Q: What does PBEsol give for the band of the Mo-H stretch of MoH bonded to three Cl and O (one mode per cell) at the reacting site after the step O-MoCl4* + SiH4 → O-MoHCl3* + SiH3Cl (earlier: MoCl5 binds at O-H and loses Cl as HCl) on (101)-oriented alpha-cristobalite SiO<sub>2</sub> with 4.9 Q3 Si-OH surface sites per nm² (1.6 nm² cell) (remark: such values missed their lab check in r2SCAN+rVV10; the product may have lower forms)?
A: The harmonic wavenumber is 1958 1/cm.